Calculated properties

1. unsupported (101) nanosheet comprising 5 cationic layers of t-ZrO$_{2}$ (P42/nmc), indexed on a 3.6 × 3.6 × 5.2 Å cell, with 1 × (O replaced by 2 Cl) on each face per 45 Å² cell: r2SCAN+rVV10 (remark: not checked against measurements) surface stress along the cell's 7.19 Å edge (positive if tensile) 1.61 N/m, surface stress perpendicular to the cell's 7.19 Å edge (positive if tensile) 2.55 N/m, magnitude of the shear surface stress along the cell's 7.19 Å edge 0.02 N/m